Calculated properties

vacancy-compensated Gd-doped Hf0.5Zr0.5O2 (monoclinic, P21/c) with 18.8% Gd on cation sites and 4.69% vacancies on O sites, no applied stress, one SQS realization with cell contents Hf13Zr13Gd6O61
functional: HSE06 on r²SCAN+rVV10 geometries
remark: not checked against measurements; 4f levels left out
calculated VBM–CBM gap (counting any defect levels): 5.3 eV

an adlayer of atomic Ir on Si-terminated IrSi(011) (axes b < a < c), 1.57 nm² cell
functional: r²SCAN+rVV10//rev-vdW-DF2
remark: not checked against measurements; at best metastable in rev-vdW-DF2; lies above a mixture of thinner and denser layers in rev-vdW-DF2; may be far too high, as forms that rebuild the surface were set aside
E_form per adsorbate (mean, 15.3 nm⁻², μ_Ir = bulk Ir): 0.60 eV

S substituting for one Si atom at a depth of 4.4 Å in Si-terminated tetragonal MoSi2(112)
functional: BEEF-vdW on rescaled rev-vdW-DF2 geometries
remark: the same calculation in rev-vdW-DF2 missed its lab check on pure metals
formation energy of substitutional S on the Si site relative to H2S(g) − H2(g) and Si(s): 1.11 eV

diamond (carbon), As at a substitutional site, total spin moment of 0 μB in the +1 charge state and 1 μB in the 0 charge state
functional: DD-r²SCAN
remark: such values missed their lab check
vertical emission energy for recombination of a conduction band electron with the defect in charge state +1: 0.24 eV
vertical defect-to-conduction-band transition energy, initial charge 0: 0.51 eV
vertical transition energy for radiative hole capture, initial charge state 0: 5.08 eV
vertical photoionization energy for hole emission from charge state +1: 5.34 eV

InF3(01-12), reaction In* + 3 F* + 2 SiBr4(g) → In vacancy + InFBr2(g) + 2 SiFBr3(g) at a top In atom (originally bonded to 6 F), 1.17 nm² cell
functional: ωB97M-V//r²SCAN+rVV10
remark: r2SCAN+rVV10 missed its lab check on which materials etch
total reaction energy per atom removed: 2.07 eV

bare TiN(100), reaction [C4H10O3Si]H* + MoO2Cl2 → [C4H10O3Si]MoOCl2(OH)* at a full inhibitor layer of butyltrihydroxysilane (bound by Si(nBu)(OH)3 → SiC4H11O3* + ½ H2; 5.6 per nm²), less one molecule per cell,, 1.78 nm² cell
functional: rev-vdW-DF2//r²SCAN+rVV10
remark: not checked against measurements
energy of the adsorbed products relative to the separated reactants: -1.14 eV

gas-phase dissociation SnEtCl2 → SnCl2 + C2H5
functional: r²SCAN-D4//ωB97X-D3(BJ)
remark: not checked against measurements
BDE(0 K): 0.81 eV

phosphorus–chromium neutral-atom pair in isolation, lowest electronic state found, relative to the separated-atom limit
functional: scalar-relativistic r²SCAN
remark: not checked against measurements
pair potential V(r) at r = 0.2 Å: 6985.2 eV
pair potential V(r) at r = 0.25 Å: 4475.2 eV
pair potential V(r) at r = 0.3 Å: 2965.3 eV
pair potential V(r) at r = 0.35 Å: 2010.1 eV
pair potential V(r) at r = 0.4 Å: 1411.4 eV
pair potential V(r) at r = 0.45 Å: 1023.9 eV

H-covered GaN(0001) surface with (2×2) periodicity and N adatoms, neutral Mg atom on Ga's site, surface supercell of 1.05 nm²
functional: r²SCAN+rVV10
remark: includes a rearrangement of the surface; the polar slab has an unscreened field
mean length of the Mg atom's bonds to the host (in the top atomic layer (a covered site)): 1.96 Å

the reaction CH3C(CH2)CH2* → CH3C(CH)CH2* + H* on Mo(321)
functional: r²SCAN+rVV10//rev-vdW-DF2
remark: not checked against measurements
reaction energy at infinite separation of the adsorbed species: -0.35 eV

CaTiO3-based perovskite alloy with 1 La on the Ca sublattice and 1 Al on the Ti sublattice per 8 formula units, quasi-random site occupation (one cell), zero-stress geometry
functional: DFT-PBEsol
remark: not checked against measurements
formation energy relative to 0.875 perovskite CaTiO3 + 0.125 perovskite LaAlO3: 25.4 meV per formula unit

non-crystalline In2O3, O atom (bonded to 3 In; 3.76 Å from the defect) at interstitial H (charge -1; as a hydroxyl; nearest metals In at 2.2 Å, In at 2.4 Å, In at 2.5 Å, In at 3.0 Å and In at 3.4 Å)
functional: DFT (r2SCAN)
remark: such values missed their lab check; a learned potential made the glass; it may ionize in a larger cell; metals trap two of the electrons, and in HSE06 such forms are almost never as stable as charge +1
electric quadrupole coupling constant C_Q of the O-17 nucleus: 4.52 MHz
EFG asymmetry parameter η: 0.35

Hf0.25Zr0.75O2 (Pca2₁) doped with Ge at 6.25% of the cation sublattice, unstressed, a single quasi-random Zr23Hf7Ge2O64 supercell, uniform P reversal in which polar and spacer layers trade places
functional: DFT-PBEsol
remark: the same calculation in r2SCAN+rVV10 missed its lab check; another path to the same state is lower; real films switch at far lower fields
Ec,int from the path's maximum slope, forward direction: 11.0 MV/cm
homogeneous-switching coercive field from the path's steepest slope, backward: 11.3 MV/cm

diamond cubic silicon, Tc interstitial, charge -1, spin 1, about Td symmetry, nucleus: Si with 4 Si at 2.35 to 2.38 Å and 1 Tc at 2.72 Å, 2.72 Å from the atom with the most spin, mean of 6 alike
functional: hybrid DFT (HSE06)
remark: sensitive to the k-mesh; the isotropic part lacks core polarization
Fermi-contact hyperfine coupling a for silicon-29: 12.7 MHz
A_dip(²⁹Si) (A∥ = A_iso + 2A_dip): -0.60 MHz

IGZO (P2/m, no. 10), Mn-for-Ga substitution, Ga and Zn ordered in rows, charge +2, spin 1, about Cs symmetry, nucleus: Ga with 5 O at 1.85 to 2.09 Å, 3.35 Å from the atom with the most spin, mean of 2 alike
functional: r²SCAN on HSE06 geometries
remark: the isotropic part lacks core polarization; in a test radical the isotropic part was over 25% off the all-electron value
⁶⁹Ga isotropic hyperfine coupling: 12.5 MHz
axial hyperfine coupling constant b of ⁶⁹Ga (with A∥ = a + 2b): 0.52 MHz

[1-10] Σ3 asymmetric tilt GB of face-centered cubic Ir, boundary plane (331)/(5 5 11)
functional: DFT (r2SCAN)
remark: this method missed its lab check
grain boundary energy per unit area: 0.857 J m⁻²
area-normalized excess volume: 0.17 Å

tetragonal lead titanate, In-for-Ti substitution, chemical potentials referenced to the elemental phases
functional: r²SCAN with HSE06 band edges
remark: not checked against measurements
E_form (EF at midgap): 5.12 eV
ground-state defect charge for EF − EV = Eg/2: -1 e

the reaction Sc(acac)3* → Sc(CH3C(O)CHC(CH2)O)(acac)2* + H* on Al/Sc-terminated Al3Sc(111), acac: acetylacetonate
functional: harmonic transition-state theory on rev-vdW-DF2
remark: this method missed its lab check on barriers
log10 kf(200 °C) in s⁻¹: 5.9
log10 kf(300 °C) in s⁻¹: 6.9
log10 kf(400 °C) in s⁻¹: 7.6
log10 of the reverse rate constant in s⁻¹ at 300 °C, per site at unit coverages: 4.9
common logarithm of the reaction probability per molecule striking the surface from the gas at 300 °C: 0.0

amorphous mixed oxide of indium, gallium and zinc in the atomic proportions 4:1:1, O atom (bonded to 2 In, 1 Ga and 1 Zn at 1.92 to 2.28 Å), defect-free, melt-quenched sample 2
functional: HSE06 on r²SCAN geometries
remark: such values missed their lab check; a learned potential made the glass
electric quadrupole coupling constant C_Q of the O-17 nucleus: 2.82 MHz

the reaction Al(CH3CH(CH2)CH3)3* + CuCl* → Al(CH3CH(CH2)CH3)3Cl* + Cu* on Al-terminated θ-CuAl2(001)
functional: harmonic transition-state theory on r²SCAN+rVV10//rev-vdW-DF2
remark: the same calculation in rev-vdW-DF2 missed its lab check on barriers; only an estimate, as no saddle converged; further bonds break past the saddle
log10(kf/s⁻¹) at 200 °C, per site at unit coverages: 1.0
log10(kf/s⁻¹) at 300 °C, per site at unit coverages: 2.8
log10(kf/s⁻¹) at 400 °C, per site at unit coverages: 4.0

wurtzite GaN (P63mc), Ba on Ga's site
functional: DFT (r2SCAN)
remark: the spin is unsure
number of unpaired electrons per defect of charge 0: 1
number of unpaired electrons per defect of charge -1: 0.0
local magnetic moment on the Ba atom in charge state 0, within its PAW sphere: 0.06 μ_B

β-Si3N4(0001), surface coverage 6.0 NH2 nm⁻² and 6.0 NH nm⁻², reaction N-H* + Hf(NEtMe)4 → N-Hf(NEtMe)3* + HNEtMe (first ligand exchange), surface supercell of 1.50 nm²
functional: HSE06-D3(BJ)//r²SCAN+rVV10
remark: r2SCAN+rVV10 missed its lab check on barriers
activation energy with respect to the adsorbed reactant: 0.87 eV
saddle-point energy relative to the separated reactants: -0.17 eV
Ea,rev (from adsorbed products): 0.38 eV

zinc-blende aluminum arsenide, Nb-for-Al substitution
functional: hybrid DFT (HSE06)
zero-phonon line for electron capture in charge state +1: 1.40 eV
lattice reorganization energy λ (e⁻ capture, initial q = +1): 0.16 eV
average vibrational quantum for electron capture by a centre of charge +1: 39 meV
lower-bound Huang-Rhys factor for capture of an electron by the defect with charge +1: 4.1
classical CC-diagram barrier to nonradiative electron trapping by a defect of charge +1: 2.40 eV
emission peak energy for radiative electron capture in charge state +1: 1.24 eV

clean Cu(111) surface, Ga atom (bonded to C, and to 3 Cu of the surface) of intact adsorbed GaMe, surface concentration Γ = 1.14 nm⁻²
functional: r²SCAN on r²SCAN+rVV10 geometries
Ga Bader charge (ground state): 0.66 e
q_Bader(Ga) with the core hole (hole charge included): 0.47 e
core-hole-induced increase in the adsorbate's Bader electron count (overestimates CT): 1.14